When 2-atom tungsten cluster on the (0001) surface of titanium (minimum-energy configuration found, non-reacted with the surface) is calculated with r2SCAN+rVV10 (remark: this method missed its lab check; the slab's magnetism may be an artefact), the average adatom–adatom binding energy per atom of the cluster, isolated-adatom reference (positive = attractive) is 0.54 eV, the reaction energy for cluster(N) → cluster(N−1) + isolated adatom, all adsorbed is 1.09 eV, the excess energy per atom relative to the bulk metal is 2.33 eV and the cluster binding energy per atom with respect to atoms in vacuum (> 0 if bound) is 6.03 eV.
When a supported Cu_4 cluster on a single layer of WSe2 (minimum-energy configuration found, non-reacted with the surface) is calculated with rev-vdW-DF2 (remark: the same calculation in r2SCAN+rVV10 missed its lab check), the average adatom–adatom binding energy per atom of the cluster, isolated-adatom reference (positive = attractive) is 0.95 eV, the reaction energy for cluster(N) → cluster(N−1) + isolated adatom, all adsorbed is 1.53 eV, the excess energy per atom relative to the bulk metal is 1.63 eV, the cluster binding energy per atom with respect to atoms in vacuum (> 0 if bound) is 1.96 eV and the energy required to break up into separate 2- and 2-atom clusters on the surface is 1.28 eV.
When a 4-atom Al cluster on α-cristobalite SiO2(101) with 4.9 F per nm² (lowest form found, unreacted with the surface) is calculated with DFT (PBEsol) (remark: the same calculation in r2SCAN+rVV10 missed its lab check; rests on an intact structure that is metastable against reacting with the surface), the average adatom–adatom binding energy per atom of the cluster, isolated-adatom reference (positive = attractive) is 1.60 eV, the reaction energy for cluster(N) → cluster(N−1) + isolated adatom, all adsorbed is 2.28 eV, the excess energy per atom relative to the bulk metal is 2.05 eV, the cluster binding energy per atom with respect to atoms in vacuum (> 0 if bound) is 1.76 eV and the energy required to break up into separate 2- and 2-atom clusters on the surface is 3.28 eV.
When a 6-atom Rh cluster on the bare m-HfO2(-111) surface (minimum-energy configuration found, non-reacted with the surface) is calculated with HSE06+D3(BJ)//r2SCAN+rVV10 (remark: the same calculation in r2SCAN+rVV10 missed its lab check; rests on an intact structure that is metastable against reacting with the surface), the average adatom–adatom binding energy per atom of the cluster, isolated-adatom reference (positive = attractive) is 1.00 eV.
We ran DFT (PBEsol) on Ag_4 on clean TiN(100) (minimum-energy configuration found, non-reacted with the surface) (remark: the same calculation in r2SCAN+rVV10 missed its lab check; a larger cell may hold a lower, longer shape) and found that its average adatom–adatom binding energy per atom of the cluster, isolated-adatom reference (positive = attractive) is 0.58 eV, its reaction energy for cluster(N) → cluster(N−1) + isolated adatom, all adsorbed is 1.01 eV, its excess energy per atom relative to the bulk metal is 1.04 eV, its cluster binding energy per atom with respect to atoms in vacuum (> 0 if bound) is 2.04 eV and its energy required to break up into separate 2- and 2-atom clusters on the surface is 1.44 eV.
When Sn_2 on clean AlN(10-10) (minimum-energy configuration found, non-reacted with the surface) is calculated with rev-vdW-DF2 (remark: the same calculation in r2SCAN+rVV10 missed its lab check), the average adatom–adatom binding energy per atom of the cluster, isolated-adatom reference (positive = attractive) is 0.24 eV and the reaction energy for cluster(N) → cluster(N−1) + isolated adatom, all adsorbed is 0.47 eV.
We ran DFT (PBEsol) on a 4-atom Ru cluster on the β-Si3N4(10-10) surface with NH2 and NH groups at 4.5 and 4.5 per nm², respectively (minimum-energy configuration found, non-reacted with the surface) (remark: the same calculation in r2SCAN+rVV10 missed its lab check; may include a change of the surface itself; rests on an intact structure that is metastable against reacting with the surface) and found that its average adatom–adatom binding energy per atom of the cluster, isolated-adatom reference (positive = attractive) is 1.68 eV and its reaction energy for cluster(N) → cluster(N−1) + isolated adatom, all adsorbed is 3.51 eV.
When a 2-atom Ta cluster on Al(111) (lowest form found, including any reaction with the surface) is calculated with RPBE (remark: the same calculation in r2SCAN+rVV10 missed its lab check; includes a reaction with the surface), the average adatom–adatom binding energy per atom of the cluster, isolated-adatom reference (positive = attractive) is 1.21 eV, the reaction energy for cluster(N) → cluster(N−1) + isolated adatom, all adsorbed is 2.42 eV, the excess energy per atom relative to the bulk metal is 2.25 eV and the cluster binding energy per atom with respect to atoms in vacuum (> 0 if bound) is 5.23 eV.
We ran rev-vdW-DF2 on silver cluster (n = 4) on a bare alpha-phase Al2O3(0001) substrate (minimum-energy configuration found, non-reacted with the surface) (remark: the same calculation in r2SCAN+rVV10 missed its lab check; the flat form isn't level) and found that its average adatom–adatom binding energy per atom of the cluster, isolated-adatom reference (positive = attractive) is 1.16 eV, its reaction energy for cluster(N) → cluster(N−1) + isolated adatom, all adsorbed is 1.88 eV, its excess energy per atom relative to the bulk metal is 0.95 eV, its cluster binding energy per atom with respect to atoms in vacuum (> 0 if bound) is 1.81 eV and its energy required to break up into separate 2- and 2-atom clusters on the surface is 0.75 eV.
When a 6-atom Cu cluster on Ru(0001), with a full layer of H in fcc hollows (minimum-energy configuration found, non-reacted with the surface) is calculated with r2SCAN+rVV10 (remark: this method missed its lab check), the average adatom–adatom binding energy per atom of the cluster, isolated-adatom reference (positive = attractive) is 0.50 eV, the reaction energy for cluster(N) → cluster(N−1) + isolated adatom, all adsorbed is 0.66 eV, the excess energy per atom relative to the bulk metal is 0.82 eV, the cluster binding energy per atom with respect to atoms in vacuum (> 0 if bound) is 3.31 eV and the energy required to break up into separate 3- and 3-atom clusters on the surface is 0.38 eV.
We ran rev-vdW-DF2 on a 3-atom Ru nanocluster on the Si(100)-(2×1) surface whose dimer atoms are each terminated by one H (lowest-energy isomer located, incl. any surface reaction) (remark: the same calculation in r2SCAN+rVV10 missed its lab check; an atom lies within the surface; it reacts with the surface, and a lower structure may well be missing) and found that its average adatom–adatom binding energy per atom of the cluster, isolated-adatom reference (positive = attractive) is 0.96 eV, its excess energy per atom relative to the bulk metal is 1.45 eV and its cluster binding energy per atom with respect to atoms in vacuum (> 0 if bound) is 5.71 eV.
We ran rev-vdW-DF2 on a 2-atom Co cluster on 4H-SiC(0001), with one H on each top Si atom (lowest form found, including any reaction with the surface) (remark: the same calculation in r2SCAN+rVV10 missed its lab check; it reacts with the surface, and a lower structure may well be missing) and found that its average adatom–adatom binding energy per atom of the cluster, isolated-adatom reference (positive = attractive) is 0.41 eV, its excess energy per atom relative to the bulk metal is 2.10 eV and its cluster binding energy per atom with respect to atoms in vacuum (> 0 if bound) is 3.07 eV.
We ran r2SCAN+rVV10 on a supported Ag_4 cluster on a single layer of MoS2 (minimum-energy configuration found, non-reacted with the surface) (remark: this method missed its lab check) and found that its average adatom–adatom binding energy per atom of the cluster, isolated-adatom reference (positive = attractive) is 0.86 eV, its excess energy per atom relative to the bulk metal is 1.45 eV, its cluster binding energy per atom with respect to atoms in vacuum (> 0 if bound) is 1.72 eV and its energy required to break up into separate 2- and 2-atom clusters on the surface is 1.39 eV.
When a 4-atom Ag cluster on θ-TaN(0001) terminated by one monolayer of NH in the next N positions (minimum-energy configuration found, non-reacted with the surface) is calculated with RPBE (remark: the same calculation in r2SCAN+rVV10 missed its lab check; a larger cell may hold a lower, longer shape; an idealized termination), the average adatom–adatom binding energy per atom of the cluster, isolated-adatom reference (positive = attractive) is 0.84 eV, the reaction energy for cluster(N) → cluster(N−1) + isolated adatom, all adsorbed is 1.26 eV, the excess energy per atom relative to the bulk metal is 1.00 eV, the cluster binding energy per atom with respect to atoms in vacuum (> 0 if bound) is 1.01 eV and the energy required to break up into separate 2- and 2-atom clusters on the surface is 0.77 eV.
When a supported Cu_4 cluster on a single layer of WS2 (minimum-energy configuration found, non-reacted with the surface) is calculated with HSE06+D3(BJ)//r2SCAN+rVV10 (remark: the same calculation in r2SCAN+rVV10 missed its lab check), the average adatom–adatom binding energy per atom of the cluster, isolated-adatom reference (positive = attractive) is 0.89 eV, the cluster binding energy per atom with respect to atoms in vacuum (> 0 if bound) is 1.98 eV and the energy required to break up into separate 2- and 2-atom clusters on the surface is 1.56 eV.
When Cu_4 on clean GaAs(110) (minimum-energy configuration found, non-reacted with the surface) is calculated with HSE06+D3(BJ)//r2SCAN+rVV10 (remark: the same calculation in r2SCAN+rVV10 missed its lab check; an atom lies within the surface; rests on an intact structure that is metastable against reacting with the surface), the average adatom–adatom binding energy per atom of the cluster, isolated-adatom reference (positive = attractive) is 0.72 eV, the cluster binding energy per atom with respect to atoms in vacuum (> 0 if bound) is 2.83 eV and the energy required to break up into separate 2- and 2-atom clusters on the surface is 0.41 eV.
We ran r2SCAN+rVV10 on Sb_2 on clean GaN(10-10) (minimum-energy configuration found, non-reacted with the surface) (remark: this method missed its lab check) and found that its average adatom–adatom binding energy per atom of the cluster, isolated-adatom reference (positive = attractive) is 0.73 eV, its reaction energy for cluster(N) → cluster(N−1) + isolated adatom, all adsorbed is 1.46 eV and its cluster binding energy per atom with respect to atoms in vacuum (> 0 if bound) is 3.09 eV.
When ZnO(10-10)-supported Ta_2 (clean surface, wurtzite phase) (lowest-energy isomer located, incl. any surface reaction) is calculated with rev-vdW-DF2 (remark: the same calculation in r2SCAN+rVV10 missed its lab check; it reacts with the surface, and a lower structure may well be missing), the average adatom–adatom binding energy per atom of the cluster, isolated-adatom reference (positive = attractive) is 1.00 eV, the excess energy per atom relative to the bulk metal is -0.89 eV and the cluster binding energy per atom with respect to atoms in vacuum (> 0 if bound) is 9.15 eV.
When a 6-atom Mo cluster on bare TiC(100) (lowest form found, unreacted with the surface) is calculated with DFT (PBEsol) (remark: the same calculation in r2SCAN+rVV10 missed its lab check), the average adatom–adatom binding energy per atom of the cluster, isolated-adatom reference (positive = attractive) is 1.27 eV, the reaction energy for cluster(N) → cluster(N−1) + isolated adatom, all adsorbed is 1.97 eV, the excess energy per atom relative to the bulk metal is 1.41 eV, the cluster binding energy per atom with respect to atoms in vacuum (> 0 if bound) is 5.71 eV and the energy required to break up into separate 4- and 2-atom clusters on the surface is 1.75 eV.
When Ru_6 on clean TaC(100) (minimum-energy configuration found, non-reacted with the surface) is calculated with r2SCAN+rVV10 (remark: this method missed its lab check; a larger cell may hold a lower, longer shape), the average adatom–adatom binding energy per atom of the cluster, isolated-adatom reference (positive = attractive) is 0.86 eV, the reaction energy for cluster(N) → cluster(N−1) + isolated adatom, all adsorbed is 1.01 eV, the excess energy per atom relative to the bulk metal is 1.20 eV, the cluster binding energy per atom with respect to atoms in vacuum (> 0 if bound) is 5.47 eV, the energy required to break up into separate 4- and 2-atom clusters on the surface is 1.20 eV and the energy required to break up into separate 3- and 3-atom clusters on the surface is 1.11 eV.
When Mo 6-atom cluster on the bare (001) face of tetragonal W2N (β-Mo2N-type) (minimum-energy configuration found, non-reacted with the surface) is calculated with DFT (PBEsol) (remark: the same calculation in r2SCAN+rVV10 missed its lab check; rests on an intact structure that is metastable against reacting with the surface; the surface is metastable, as it has a lower form), the average adatom–adatom binding energy per atom of the cluster, isolated-adatom reference (positive = attractive) is 0.77 eV, the reaction energy for cluster(N) → cluster(N−1) + isolated adatom, all adsorbed is 0.98 eV, the excess energy per atom relative to the bulk metal is 1.10 eV, the cluster binding energy per atom with respect to atoms in vacuum (> 0 if bound) is 6.02 eV, the energy required to break up into separate 4- and 2-atom clusters on the surface is 1.37 eV and the energy required to break up into separate 3- and 3-atom clusters on the surface is 1.47 eV.
When a 5-atom Cu cluster on the bare m-ZrO2(-111) surface (minimum-energy configuration found, non-reacted with the surface) is calculated with rev-vdW-DF2 (remark: the same calculation in r2SCAN+rVV10 missed its lab check), the average adatom–adatom binding energy per atom of the cluster, isolated-adatom reference (positive = attractive) is 1.14 eV, the reaction energy for cluster(N) → cluster(N−1) + isolated adatom, all adsorbed is 1.27 eV, the excess energy per atom relative to the bulk metal is 1.21 eV, the cluster binding energy per atom with respect to atoms in vacuum (> 0 if bound) is 2.39 eV and the energy required to break up into separate 3- and 2-atom clusters on the surface is 1.25 eV.
When a 2-atom Bi cluster on graphene (lowest form found, unreacted with the surface) is calculated with r2SCAN+rVV10 (remark: this method missed its lab check), the average adatom–adatom binding energy per atom of the cluster, isolated-adatom reference (positive = attractive) is 1.12 eV, the reaction energy for cluster(N) → cluster(N−1) + isolated adatom, all adsorbed is 2.23 eV and the cluster binding energy per atom with respect to atoms in vacuum (> 0 if bound) is 1.30 eV.
We ran rev-vdW-DF2 on a 3-atom Mo cluster on bare Si0.5Ge0.5(100), with buckled dimers (p(2×2)) (minimum-energy configuration found, non-reacted with the surface) (remark: the same calculation in r2SCAN+rVV10 missed its lab check; may include a change of the surface itself; an atom lies within the surface; rests on an intact structure that is metastable against reacting with the surface) and found that its average adatom–adatom binding energy per atom of the cluster, isolated-adatom reference (positive = attractive) is 0.77 eV, its reaction energy for cluster(N) → cluster(N−1) + isolated adatom, all adsorbed is 1.28 eV, its excess energy per atom relative to the bulk metal is 1.50 eV and its cluster binding energy per atom with respect to atoms in vacuum (> 0 if bound) is 5.26 eV.
When Pd_5 on clean β-Mo2N(001) (minimum-energy configuration found, non-reacted with the surface) is calculated with RPBE (remark: the same calculation in r2SCAN+rVV10 missed its lab check), the average adatom–adatom binding energy per atom of the cluster, isolated-adatom reference (positive = attractive) is -0.04 eV, the reaction energy for cluster(N) → cluster(N−1) + isolated adatom, all adsorbed is 0.32 eV and the cluster binding energy per atom with respect to atoms in vacuum (> 0 if bound) is 3.29 eV.
We ran r2SCAN+rVV10 on a 3-atom Mo cluster on monolayer MoSe2 (lowest form found, unreacted with the surface) (remark: this method missed its lab check; rests on an intact structure that is metastable against reacting with the surface; the flat form isn't level) and found that its average adatom–adatom binding energy per atom of the cluster, isolated-adatom reference (positive = attractive) is 1.37 eV, its reaction energy for cluster(N) → cluster(N−1) + isolated adatom, all adsorbed is 2.12 eV, its excess energy per atom relative to the bulk metal is 3.65 eV and its cluster binding energy per atom with respect to atoms in vacuum (> 0 if bound) is 2.33 eV.
We ran DFT (PBEsol) on W_5 adsorbed on a 2D h-BN monolayer (minimum-energy configuration found, non-reacted with the surface) (remark: the same calculation in r2SCAN+rVV10 missed its lab check) and found that its average adatom–adatom binding energy per atom of the cluster, isolated-adatom reference (positive = attractive) is 4.83 eV, its reaction energy for cluster(N) → cluster(N−1) + isolated adatom, all adsorbed is 6.93 eV, its excess energy per atom relative to the bulk metal is 4.00 eV, its cluster binding energy per atom with respect to atoms in vacuum (> 0 if bound) is 5.15 eV and its energy required to break up into separate 3- and 2-atom clusters on the surface is 6.83 eV.
We ran rev-vdW-DF2 on a 5-atom Rh cluster on bare α-MoO3(010) (lowest form found, unreacted with the surface) (remark: the same calculation in r2SCAN+rVV10 missed its lab check; an atom lies within the surface) and found that its average adatom–adatom binding energy per atom of the cluster, isolated-adatom reference (positive = attractive) is 0.48 eV, its reaction energy for cluster(N) → cluster(N−1) + isolated adatom, all adsorbed is 0.65 eV, its excess energy per atom relative to the bulk metal is 1.87 eV, its cluster binding energy per atom with respect to atoms in vacuum (> 0 if bound) is 4.24 eV and its energy required to break up into separate 3- and 2-atom clusters on the surface is 0.76 eV.
When Ru_4 on clean MgO(100) (minimum-energy configuration found, non-reacted with the surface) is calculated with DFT (PBEsol) (remark: the same calculation in r2SCAN+rVV10 missed its lab check), the average adatom–adatom binding energy per atom of the cluster, isolated-adatom reference (positive = attractive) is 2.66 eV, the reaction energy for cluster(N) → cluster(N−1) + isolated adatom, all adsorbed is 4.21 eV, the excess energy per atom relative to the bulk metal is 3.43 eV, the cluster binding energy per atom with respect to atoms in vacuum (> 0 if bound) is 4.34 eV and the energy required to break up into separate 2- and 2-atom clusters on the surface is 4.40 eV.
When a 3-atom Mo cluster on monolayer MoTe2 (lowest form found, unreacted with the surface) is calculated with DFT (PBEsol) (remark: the same calculation in r2SCAN+rVV10 missed its lab check; an atom lies within the surface; includes the cost of raising sunken adatoms to the surface; the flat form isn't level), the average adatom–adatom binding energy per atom of the cluster, isolated-adatom reference (positive = attractive) is -0.56 eV.
We ran RPBE on 6-atom rhodium cluster on the (110) surface of tantalum (minimum-energy configuration found, non-reacted with the surface) (remark: the same calculation in r2SCAN+rVV10 missed its lab check) and found that its average adatom–adatom binding energy per atom of the cluster, isolated-adatom reference (positive = attractive) is -0.09 eV, its reaction energy for cluster(N) → cluster(N−1) + isolated adatom, all adsorbed is -0.09 eV, its excess energy per atom relative to the bulk metal is -1.08 eV, its cluster binding energy per atom with respect to atoms in vacuum (> 0 if bound) is 6.06 eV, its energy required to break up into separate 4- and 2-atom clusters on the surface is 0.01 eV and its energy required to break up into separate 3- and 3-atom clusters on the surface is 0.01 eV.
We ran rev-vdW-DF2 on a 4-atom Ta nanocluster on a single-layer 1T-HfS2 nanosheet (minimum-energy configuration found, non-reacted with the surface) (remark: the same calculation in r2SCAN+rVV10 missed its lab check; rests on an intact structure that is metastable against reacting with the surface) and found that its average adatom–adatom binding energy per atom of the cluster, isolated-adatom reference (positive = attractive) is 0.38 eV, its excess energy per atom relative to the bulk metal is 2.40 eV, its cluster binding energy per atom with respect to atoms in vacuum (> 0 if bound) is 5.85 eV and its energy required to break up into separate 2- and 2-atom clusters on the surface is 3.20 eV.